ωB97X-D3(BJ) run on gaseous W(CO)5(NMe3)⁻, doublet, anion of: pentacarbonyl(trimethylamine)tungsten finished: Hirshfeld charge on the W atom = 0.01 e, least positive Hirshfeld charge on one carbonyl ligand = -0.22 e, most positive Hirshfeld charge on one carbonyl ligand = -0.21 e, Hirshfeld charge on the trimethylamine ligand = 0.04 e, Hirshfeld spin population on the W atom = 0.11, lowest Hirshfeld spin population on one carbonyl ligand = -0.07